Computed values

HSE06 predicts that RuPd₂NiGe₂ (ruthenium palladium nickel germanide) (P4̄m2, #115) has a formation energy of -0.42 eV/atom. r2SCAN gives In₇P₅As₂ (R3m, #160) a formation energy of -0.37 eV/atom. RPA@r2SCAN gives TiCoAg intermetallic (I4mm, #107) a formation energy of -0.01 eV/atom. HSE06 gives Mn3ZnS2Te2 (Pm) a formation energy of -0.89 eV/atom.